Computed values

Task: estimate the DFT (r2SCAN) result for Cr on Ti's site at the top of the slip by 1/3[-12-10] on (10-10) in Ti (P63/mmc) (remark: this method probably overstates the magnetism).
Answer: d_min(Cr–X) at the site nearest the fault plane, X = any neighboring atom 2.607 angstrom and Cr nearest-neighbour distance far from the fault plane 2.836 angstrom